Simulation summary

ordered Na$_{0.75}$Li$_{0.25}$NO$_3$ in R32, #155 was studied in r²SCAN, where its Li NQCC (absolute value) equals 0.028 MHz and its highest ν$_{NQR}$(Li) equals 0.014 MHz. gamma-manganese(III) oxide hydroxide in P2$_1$/c, #14 was studied in r²SCAN+U, where its H NQCC (absolute value) equals 0.162 MHz and its highest ν$_{NQR}$(H) equals 0.122 MHz. Within r²SCAN, CuAu$_5$Bi$_4$ in I4, #79 is found to have a Bi NQCC (absolute value) of 86.4 MHz and a highest ν$_{NQR}$(Bi) of 13.7 MHz. Within r²SCAN, LaMnOSe2 in C2/m is found to have an O NQCC (absolute value) of 2.56 MHz and a highest ν$_{NQR}$(O) of 0.765 MHz. Within r²SCAN+rVV10, NaHgScBr$_6$ in P$\bar{3}$1c, #163 is found to have a Sc NQCC (absolute value) of 1.24 MHz, a highest ν$_{NQR}$(Sc) of 0.265 MHz, a V$_{zz}$(Br) of -17.9 ×10²¹ V/m², a Br-site field-gradient asymmetry parameter of 0.38, a Br NQCC (absolute value) of 134 MHz and a highest ν$_{NQR}$(Br) of 68.5 MHz. ScZr2FeCu2Al3 in Amm2 was studied in r²SCAN, where its Cu NQCC (absolute value) equals 23.5 MHz and its highest ν$_{NQR}$(Cu) equals 13.6 MHz. Sc2RuGaC in P4/mmm was studied in r²SCAN, where its Ru NQCC (absolute value) equals 236 MHz, its highest ν$_{NQR}$(Ru) equals 70.9 MHz, its V$_{zz}$(Ga) equals -5.83 ×10²¹ V/m², its Ga-site field-gradient asymmetry parameter equals 0.00, its Ga NQCC (absolute value) equals 24.1 MHz and its highest ν$_{NQR}$(Ga) equals 12.1 MHz. Within r²SCAN+rVV10, CsErTa$_6$Cl$_{18}$ in P$\bar{3}$1c, #163 is found to have a Ta NQCC (absolute value) of 732 MHz and a highest ν$_{NQR}$(Ta) of 157 MHz. Na$_2$Pd$_3$S$_4$ in Fddd, #70 was studied in r²SCAN, where its S NQCC (absolute value) equals 4.26 MHz and its highest ν$_{NQR}$(S) equals 2.27 MHz. Within r²SCAN, Zr$_2$TiIn in C2/m, #12 is found to have a Ti NQCC (absolute value) of 10.1 MHz, a highest ν$_{NQR}$(Ti) of 2.09 MHz, a V$_{zz}$(In) of -1.45 ×10²¹ V/m², an In-site field-gradient asymmetry parameter of 0.21, an In NQCC (absolute value) of 27.0 MHz and a highest ν$_{NQR}$(In) of 4.49 MHz. cesium trifluorozincate (CsZnF$_3$) in P6$_3$/mmc, #194 was studied in r²SCAN, where its Zn NQCC (absolute value) equals 6.08 MHz, its highest ν$_{NQR}$(Zn) equals 1.82 MHz, its V$_{zz}$(F) equals -5.44 ×10²¹ V/m² and its F-site field-gradient asymmetry parameter equals 0.01. Ca$_2$Rh$_4$ZnSn$_3$ in P$\bar{4}$m2, #115 was studied in r²SCAN, where its Zn NQCC (absolute value) equals 4.84 MHz and its highest ν$_{NQR}$(Zn) equals 1.45 MHz. Within r²SCAN, Sr$_2$Au$_7$In$_2$ in C2/m, #12 is found to have an In NQCC (absolute value) of 333 MHz and a highest ν$_{NQR}$(In) of 55.4 MHz. Within r²SCAN, MnRuIr$_3$ in C2/m, #12 is found to have a Ru NQCC (absolute value) of 16.7 MHz and a highest ν$_{NQR}$(Ru) of 4.89 MHz. Within r²SCAN, ordered Hf$_2$In$_{0.5}$Al$_{0.5}$C in P$\bar{6}$m2, #187 is found to have an Al NQCC (absolute value) of 18.5 MHz, a highest ν$_{NQR}$(Al) of 5.56 MHz, a V$_{zz}$(C) of 0.29 ×10²¹ V/m² and a C-site field-gradient asymmetry parameter of 0.00. ZrNi$_5$Al$_2$ in I4/mmm, #139 was studied in r²SCAN, where its Al NQCC (absolute value) equals 0.352 MHz and its highest ν$_{NQR}$(Al) equals 0.106 MHz.